Simulation summary

## reaction SiCH3* → CH3* + Si* on Si-terminated IrSi(011) (axes b < a < c) precovered with 12.7 Si per nm², 1.57 nm² cell
rev-vdW-DF2 results
breaking C-Si bond distance at the TS: 2.19 angstrom
TS imaginary mode frequency with a frozen slab (absolute value): 226 cm-1
net Bader charge of the adsorbate at the transition state: -0.14 e
zero-point energy correction to the forward activation energy: -0.06 eV

## the reaction cyclo[C(CH3)(NCH3)N(CH3)Si]* → SiN(C(CH3)(NCH3))(CH3)* on Ni(111)
rev-vdW-DF2 results
remark: the saddle has no imaginary mode on a rigid slab
breaking C-Si bond distance at the TS: 2.76 angstrom
net Bader charge of the adsorbate at the transition state: 0.02 e
zero-point energy correction to the forward activation energy: 0.00 eV

## the reaction Si(CH3)2(CHCH2)* → Si(CH3)2* + CH2CH* on Al/Cu-terminated η2-CuAl(001) (axes b < c < a)
rev-vdW-DF2 results
breaking C-Si bond distance at the TS: 2.87 angstrom
TS imaginary mode frequency with a frozen slab (absolute value): 113 cm-1
net Bader charge of the adsorbate at the transition state: -0.55 e
zero-point energy correction to the forward activation energy: -0.04 eV